Simulation summary

DFT-HSE06 gives an oxygen-site vacancy (VO) in baddeleyite (ZrO2) (charge -1, spin 1/2, on the O site with 4 Zr at a mean 2.21 Å, about C1 symmetry, nucleus: Zr with 6 O at 2.11 to 2.22 Å, 3.31 Å from the atom with the most spin) (remark: not checked against measurements) a ⁹¹Zr quadrupole coupling constant C_Q of -39.3 MHz and a η of 0.50.